DFT results

AgCuZnSiTe<sub>4</sub> (I-4)
functional: PBEsol
bulk modulus B: 54 GPa

AlAu (P-3m1), SL with (m, n) = (4, 4)
functional: HSE06
calculated E<sub>g</sub>: 0.00 eV
observed: AlAu (monoclinic B31, P21/m): band gap = 0 eV (metallic, no gap)

CaMgZn<sub>2</sub>Al (I-4m2)
functional: PBEsol
remark: doubtful: two programs disagree under PBEsol
volume per atom: 20.2 Å^3/atom

HfSnS<sub>4</sub> (P3m1), uniaxially strained by +4.5% along [1-100], zero transverse strain
functional: mTASK
calculated lowest direct bandgap: 2.836 eV

CsAgC<sub>2</sub> (P4/mmm)
functional: rev-vdW-DF2
volume per atom: 30.5 Å^3/atom

YZnGa (P63mc)
functional: MS-B86bl
electronic density of states near the Fermi level (within about 0.2 eV): 0.245 states/eV per atom

LaLiSTe (R-3m)
functional: PBEsol
E<sub>f</sub>: -1.67 eV/atom

NaTlSe<sub>2</sub>S (Cm)
functional: r2SCAN
remark: doubtful
ε(0): 16.7